DFT results

Q: What does DFT-r2SCAN give for neutral interstitial C in C1 Hf1 N1 Ti1 (space group R-3m, rhombohedral) (32-atom simulation cell, with respect to the elemental phases) (remark: doubtful: it includes the strain energy of another functional's geometry)?
A: The energy of formation is 5.3 eV.

Q: What does r2SCAN+rVV10 give for a neutral Li antisite on the Mg site (site 7 of 7) in Li1 Mg14 Sn1 (space group Amm2, orthorhombic) (32-atom simulation cell, with respect to the elemental phases)?
A: The energy of formation is -0.2 eV.

Task: estimate the DFT (LDA) result for a neutral W antisite on the vanadium site in N3 V1 W2 (space group R32, rhombohedral) (24-atom simulation cell, with respect to the elemental phases).
Answer: energy of formation 2.8 eV

Task: estimate the DFT-PBEsol result for niobium tetratelluride(110) surface (space group P4/mcc, tetragonal) (18.4 Å thick layer).
Answer: E_surf 0.3 J m⁻²

Task: estimate the DFT-PBEsol result for MnP-type nickel monosilicide(001) surface (5.5 Å thick layer).
Answer: D(E) averaged from about 0.2 eV below to about 0.2 eV above E_F 0.586 states/eV per atom

Q: What does DFT-PBEsol give for L12 Fe3Ga (space group Pm-3m, cubic)?
A: The ΔE_f is -0.1 eV per atom.

Q: What does PBE+D3(BJ) give for S4 Se3 Sn4 Te1 (space group P3m1, trigonal)?
A: The unit-cell edge length a is 3.772 Å and the c-axis length is 23.96 Å.

Task: estimate the HSE06@PBE result for the (11-20) surface of LaYO3 (space group P3m1) (7.6 Å film).
Answer: calculated band gap E_g 4.3 eV